Ga2TeS [P63mc], at 2 GPa | DFT-LDA | calculated min. direct gap 0.389 eV
trigonal K₃MoNaO₈W [P3m1], +1% axial strain along [112̄0] at fixed cross-section | r²SCAN | calculated min. direct gap 5.055 eV
monoclinic AgCd₂CuLa₂P₄ [Cm] | r²SCAN | calculated min. direct gap 0.583 eV
In2C3N6 [C2/m], +1.5% uniaxial strain along [100] | GGA-PBEsol | calculated min. direct gap 1.481 eV